First-principles data

MgHg5S2Te4 (P3m1), +1.2% biaxial strain in the (0001) plane by PBEsol → energy relative to the unstrained cell 1.969 meV/atom, mean in-plane stress, positive in tension 0.885 GPa
HfSn3SSe7 (Cm), +0.5% uniaxial strain along [010] by r2SCAN+rVV10 → energy relative to the unstrained cell 0.221 meV/atom, uniaxial stress, positive in tension 0.549 GPa
Pb2SnS3 (Pmmn), -1% biaxial strain in the (001) plane by rMS-RPBEl → energy relative to the unstrained cell 2.699 meV/atom, mean in-plane stress, positive in tension -1.240 GPa
HfAg3F7 (Cm), +2.4% uniaxial strain along [100], other dimensions held by r²SCAN → energy relative to the unstrained cell 1.414 meV/atom, uniaxial stress, positive in tension 1.901 GPa
In2Au3PdCa2 (P3m1), +2% biaxial strain in the (0001) plane by MACE-MPA-0 (machine-learned potential) → energy relative to the unstrained cell 6.576 meV/atom, mean in-plane stress, positive in tension 2.269 GPa
In5N2As2Sb (R3m), -1% uniaxial strain along [0001] by r²SCAN → energy relative to the unstrained cell 0.961 meV/atom, uniaxial stress, positive in tension -1.222 GPa
Cu2BaO2 (I41/amd), +3% uniaxial strain along [001], other dimensions held by optB88-vdW → energy relative to the unstrained cell 7.183 meV/atom, uniaxial stress, positive in tension 4.318 GPa
H6InGaN2F6 (Cm), -2% biaxial strain in the (001) plane by PBEsol → energy relative to the unstrained cell 2.109 meV/atom, mean in-plane stress, positive in tension -1.283 GPa
Sn2CuPd9 (P4/mmm), +2% uniaxial strain along [110], other dimensions held by PET-OMat-S (machine-learned potential) → energy relative to the unstrained cell 3.881 meV/atom, uniaxial stress, positive in tension 3.782 GPa
SnSi4C (Imm2), -3.6% biaxial strain in the (001) plane by PBEsol (remark: doubtful) → energy relative to the unstrained cell 25.26 meV/atom
PtTi3S8 (R-3m), +3% biaxial strain in the (0001) plane by r2SCAN+D3(BJ) → energy relative to the unstrained cell 15.33 meV/atom, mean in-plane stress, positive in tension 4.217 GPa
BaAl2O4 (P6322), +1.2% biaxial strain in the (0001) plane by r²SCAN → energy relative to the unstrained cell 2.209 meV/atom, mean in-plane stress, positive in tension 2.256 GPa